DFT results

monoclinic CuInY<sub>4</sub> (010) surface (No. 11), 7.0 Å thick film by DFT-LDA → calculated E<sub>g</sub> 0.00 eV
trigonal FeKMo<sub>2</sub>O<sub>8</sub> (10-10) surface (No. 164), 9.8 Å thick film by HSE (remark: doubtful: two programs disagree under PBEsol) → calculated E<sub>g</sub> 2.24 eV
tetragonal IrNb<sub>5</sub>Rh<sub>4</sub> (No. 123) by GGA-PBEsol → calculated E<sub>g</sub> 0.00 eV
SnGe2 (I41/amd), (001) surface, 13.5 Å film, hydrogen-capped by HISS → calculated E<sub>g</sub> 1.10 eV